Task: estimate the r²SCAN on HSE06 geometries result for Zr on Hf's site next to interstitial O in monoclinic HfO2 (P21/c) (charge +1, spin 1/2, about C1 symmetry, nucleus: Hf with 8 O at 2.04 to 2.78 Å, 2.78 Å from the atom with the most spin) (remark: this charge is never the stable one; the isotropic part lacks core polarization).
Answer: ¹⁷⁷Hf Fermi contact hyperfine interaction 5.50 MHz and ¹⁷⁷Hf anisotropic hyperfine parameter b (A∥ = a + 2b) 1.98 MHz